GaSr₂SbAs in #11 | r2SCAN+rVV10 | band centre from the Fermi level (filled shells, Sb 5p) -2.71 eV | electrons per atom (filled shells, As 4s) 1.7 | band centre from the Fermi level (filled shells, As 4s) -10.65 eV | electrons per atom (filled shells, As 4p) 4.5 | band centre from the Fermi level (filled shells, As 4p) -2.34 eV
Y₂₀Ge₁₂C in #10 | r2SCAN | band centre from the Fermi level (filled shells, C 2p) -2.05 eV